First-principles data

Within r2SCAN ΔSCF on r2SCAN+rVV10 geometries, a surface Zr atom (bonded to 6 O, and to Cl of the adsorbate; 1.6 Å below the adsorbate-free surface's top heavy atom) beside the adsorbed product of the step O-HfCl3* + H2O → O-HfCl2(OH)* + HCl (earlier: HfCl4 binds at O-H and loses Cl as HCl) on hydroxylated monoclinic ZrO2(-111), with 4.5 bridging OH per nm² (coverage 0.75 per nm²) (remark: its lab check passed, but had no case like this; its calibration, in a metal, may not carry over; the product may have lower forms; less sure for a transition metal in a compound) is found to have a core-level Zr 3d5/2 binding energy (from the vacuum level of the adsorbate-free surface, calibrated to one measured line) of 185.94 eV.